Calculated properties

When a hexagonal Pr(0001) contact on orthorhombic Sc2S3(001) is calculated with r2SCAN+rVV10 with HSE06 band edges (remark: this method failed a lab check: a barrier's change between two metals on one substrate; 4f levels left out), the electron injection barrier is 0.21 eV and the hole injection barrier is 1.72 eV.

When Pm-3m YMg(100) on Fm-3m LiBr(100) is calculated with r2SCAN+rVV10 with HSE06 band edges (remark: this method failed a lab check: a barrier's change between two metals on one substrate), the electron injection barrier is 1.72 eV and the hole injection barrier is 4.41 eV.